Simulation summary

The point defect Sb_S (site 3 of 4) in MgZn₄S₄Te [No. 160] (sublattice concentration 1/16) was studied in GAM (remark: doubtful), where its total magnetization of the cell equals 0.108 μB and its largest single-site spin moment (m_max) equals 0.025 μB.

The point defect V_La× (next to 6 Se) in La₄SSe₅ [No. 71] (30-atom simulation cell) was studied in GGA-PBEsol (remark: doubtful: the moment doesn't fit the electron count, so bands are partly filled on this k-mesh), where its total magnetization of the cell equals 0.666 μB and its largest single-site spin moment (m_max) equals 0.064 μB.

Within LDA+U, the point defect O_F (3-fold site) in LiCaUF₈ [No. 82] (6.25% O-doped) is found to have a total magnetization of the cell of 1 μB and a largest single-site spin moment (m_max) of 1.031 μB.

Within GGA-PBEsol, the point defect Li_Ni in wolframite-type NiMoO₄ (25% Li-doped) (remark: not the ground state) is found to have a total magnetization of the cell of 5 μB and a largest single-site spin moment (m_max) of 1.232 μB.

The point defect N_O in Ba₂LaRuO₆ [No. 148] (sublattice concentration 1/18) was studied in r2SCAN+D3(BJ) (remark: not the ground state), where its total magnetization of the cell equals 6 μB and its largest single-site spin moment (m_max) equals 1.807 μB.

Within DD-r2SCANH, Ge substituting for Al (site 6 of 8) in Al8AsSb7 [P3m1] (1 in 32) (remark: doubtful) is found to have a total magnetization of the cell of 0.000 μB and a largest single-site spin moment (m_max) of 0.000 μB.

Within HISS, the point defect C_N× (next to 6 Ti) in Ti₂Cr₂CN₃ [No. 166] (32-atom simulation cell) is found to have a total magnetization of the cell of 20.3 μB and a largest single-site spin moment (m_max) of 2.653 μB.

Si substituting for As (site 1 of 2) in Al3PAs2 [P63mc] (1 in 16) was studied in LDA (remark: doubtful: the moment doesn't fit the electron count, so bands are partly filled on this k-mesh), where its total magnetization of the cell equals 0.555 μB and its largest single-site spin moment (m_max) equals 0.216 μB.

Sb substituting for S in Ga2S2Te [I41md] (1 in 12) was studied in GGA-PBEsol (remark: doubtful), where its total magnetization of the cell equals 0.110 μB and its largest single-site spin moment (m_max) equals 0.020 μB.

Mg substituting for Cr (4-fold site) in Ca2Cr2O5 [Cm] (1 in 8) was studied in r2SCAN+rVV10 (remark: not the ground state), where its total magnetization of the cell equals 20 μB and its largest single-site spin moment (m_max) equals 2.515 μB.

Pt substituting for In (site 2 of 2) in RbScIn2Cl6 [R3] (1 in 6) was studied in r²SCAN, where its total magnetization of the cell equals 1 μB and its largest single-site spin moment (m_max) equals 0.622 μB.

Within GGA-PBEsol, vanadium incorporated on the Cd sublattice (next to 4 Te) in Mg₂Cd₂SeTe₃ [No. 160] (sublattice concentration 1/8) (remark: doubtful: the moment doesn't fit the electron count, so bands are partly filled on this k-mesh) is found to have a total magnetization of the cell of 2.841 μB and a largest single-site spin moment (m_max) of 2.432 μB.